Relaxed structures from a DFT study of the gas-phase ligand exchange Ti(N(CH3)2)4 + Al(CH3)2Cl → Ti(N(CH3)2)3Cl + Al(N(CH3)2)(CH3)2

They can include metastable forms and fragments. Learned potentials proposed many of the starting structures.

The products' complex (1 Al, 10 C, 1 Cl, 30 H, 4 N and 1 Ti atoms, singlet), relaxed in ωB97X-D3(BJ):
47
pbc="F F F"
Ti 0.276 -0.15 0.944
C 0.457 2.294 2.628
H 0.487 2.186 3.728
H 0.035 3.289 2.39
H 1.492 2.255 2.268
N -0.333 1.238 2.029
C -1.698 1.203 2.513
H -1.732 1.037 3.607
H -2.224 2.153 2.303
H -2.266 0.393 2.028
C -1.702 1.584 -0.734
H -2.17 1.809 -1.71
H -0.932 2.343 -0.549
H -2.477 1.694 0.041
N -1.122 0.232 -0.723
C -2.204 -0.748 -0.883
H -2.791 -0.545 -1.798
H -1.8 -1.764 -0.962
H -2.897 -0.725 -0.023
C 2.112 1.55 -0.497
H 2.621 1.92 -1.403
H 2.819 1.589 0.348
H 1.279 2.238 -0.289
N 1.616 0.177 -0.691
C 2.755 -0.714 -0.948
H 2.417 -1.753 -1.051
H 3.483 -0.668 -0.125
H 3.26 -0.431 -1.89
C -0.926 -2.162 2.785
H -1.73 -2.918 2.712
H -0.091 -2.593 3.37
H -1.313 -1.299 3.341
N -0.468 -1.762 1.474
C 0.114 -2.841 0.703
H 0.566 -2.451 -0.225
H 0.911 -3.357 1.268
H -0.649 -3.578 0.393
Al 0.258 0.085 -2.067
C 0.336 1.631 -3.283
H 0.337 2.619 -2.794
H -0.518 1.622 -3.985
H 1.246 1.582 -3.908
C 0.243 -1.671 -2.964
H 1.125 -1.76 -3.623
H 0.228 -2.572 -2.331
H -0.641 -1.736 -3.624
Cl 2.213 -0.526 2.21

The reactants' complex (1 Al, 10 C, 1 Cl, 30 H, 4 N and 1 Ti atoms, singlet), relaxed in ωB97X-D3(BJ):
47
pbc="F F F"
Ti -0.118 -0.307 0.684
C 2.393 -1.563 0.163
H 2.692 -2.457 0.743
H 1.755 -1.89 -0.672
H 3.303 -1.119 -0.274
N 1.699 -0.604 1.013
C 2.533 -0.138 2.102
H 1.973 0.523 2.774
H 2.908 -0.989 2.702
H 3.414 0.413 1.721
C 0.11 2.306 -0.762
H -0.485 2.857 -0.016
H 0.088 2.89 -1.7
H 1.154 2.255 -0.424
N -0.426 0.949 -0.978
C -1.874 1.045 -1.247
H -2.43 1.341 -0.339
H -2.252 0.079 -1.609
H -2.076 1.794 -2.029
C -1.888 0.29 3.025
H -2.295 -0.688 2.741
H -2.707 1.034 3.007
H -1.53 0.217 4.07
N -0.808 0.674 2.134
C -0.211 1.936 2.532
H -0.934 2.77 2.461
H 0.654 2.188 1.901
H 0.145 1.894 3.579
C -2.464 -1.911 0.37
H -2.872 -0.888 0.392
H -2.642 -2.329 -0.638
H -3.042 -2.507 1.1
N -1.051 -1.919 0.702
C -0.509 -3.261 0.78
H -1.075 -3.865 1.514
H 0.54 -3.236 1.102
H -0.561 -3.767 -0.201
Al 0.452 0.274 -2.612
C -0.427 1.099 -4.167
H -0.43 2.203 -4.137
H -1.469 0.767 -4.31
H 0.123 0.815 -5.082
C 2.384 0.608 -2.423
H 2.727 0.738 -1.383
H 2.656 1.53 -2.968
H 2.983 -0.208 -2.862
Cl -0.108 -1.845 -2.478
